DFT results

PET-OMat-S (machine-learned potential) run on TiVO4 (No. 119), +2.4% biaxial strain in the (001) plane finished: cell volume per atom = 12 Å3/atom